First-principles data

AlCo₅ (No. 189) | r2SCAN meta-GGA | bulk modulus: 202 GPa
Zr₂HfGe₂ (No. 127) | r2SCAN+rVV10 | bulk modulus: 137 GPa